## RbYbHfF7 (space group Cmcm)
DFT (r2SCAN) results
reflectance (450 nm): 4 %
reflectance (550 nm): 5 %
reflectance (633 nm): 4 %
reflectance (650 nm): 4 %